First-principles data

Compound; Symmetry; Case; Theory; Remark; Result
rhombohedral La2Pd6P; No. 166; (0001) slab, 22.6 Å thick film; r²SCAN; -; average DOS within approximately ±0.2 eV of the Fermi level 0.469 states/eV per atom
Mn5Fe2; C2/c; (001) surface, 12.5 Å film; GGA-PBEsol; doubtful; "average DOS within approximately ±0.2 eV of the Fermi level 1.226 states/eV per atom; electron spin polarization in an energy window around EF 1.61 %; maximum atom-resolved spin moment 2.925 Bohr magnetons"
ScCu2Al; Fm-3m; -; GGA-PBEsol; -; "average DOS within approximately ±0.2 eV of the Fermi level 0.392 states/eV per atom; average vF 5.621 10⁵ m/s"
Sc4TiSb5; I4/mmm; (100) surface, 8.1 Å film; WC; -; average DOS within approximately ±0.2 eV of the Fermi level 0.559 states/eV per atom